{"compound": "fluorinated α-Al2O3(0001), with 15.3 F per nm²", "system": "reaction Al(C2H5)2* + F* → Al vacancy + AlF(C2H5)2(g) at a top Al atom (originally bonded to 3 O and 3 F), 1.37 nm² cell", "method": "RPBE//r2SCAN+rVV10", "remark": "not checked against measurements", "E_des(etch product) [eV]": -1.13}
{"compound": "m-HfO2(-111) fluorinated to 18.3 F per nm²", "system": "reaction Hf(CH3COO)3* + F* → Hf vacancy + HfF(CH3COO)3(g) at a top Hf atom (originally bonded to already come out onto the surface, 6.3 Å from its site, and has 6 F), for a reconstructed variant of the surface, lateral cell area 1.31 nm²", "method": "ωB97M-V//r2SCAN+rVV10", "remark": "not checked against measurements; includes a rearrangement of the surface; the surface has many rebuilt forms, and lower ones may exist; the surface is metastable, as it has a lower form", "E_des(etch product) [eV]": 4.62}
{"compound": "(01-12) surface of α-AlF3 at its pentacoordinate site", "system": "reaction Al(C2H5)2* + F* → Al vacancy + AlF(C2H5)2(g) at a top Al atom (originally bonded to 5 F), 1.92 nm² supercell", "method": "RPBE//r2SCAN+rVV10", "remark": "not checked against measurements", "E_des(etch product) [eV]": 0.99}